Calculations on Al2HgMg4Te8 [I-4m2] with derived from HSE06 and from an estimate of the branch point (r²SCAN+rVV10) yield an EBP − E_CBM (shifted) of -0.44 eV.

With r²SCAN+rVV10, we obtain for P-3m1 TiSe2(0001) grown on P6_3mc AlN(0001)A a minimum atom–atom distance between film and substrate of 1.87 Å and an interface dipole potential of 1.58 eV.

With DFT (r2SCAN), we obtain for the a-La0.6P0.4O1.16N0.5/4H-SiC heterojunction (remark: a learned potential made the glass) a density ρ of the insulating film of 4.95 g/cm3 and an electronic contribution to the insulator's dielectric constant of 3.90.

With r²SCAN+rVV10 with HSE06 band edges, we obtain for the P-3m1 Rb2PtC2(11-20)/P-3c1 Mg4Ta2O9(0001) interface a VBO (Rb2PtC2 relative to Mg4Ta2O9) of 4.44 eV and a CBO (Rb2PtC2 relative to Mg4Ta2O9) of 0.0367 eV.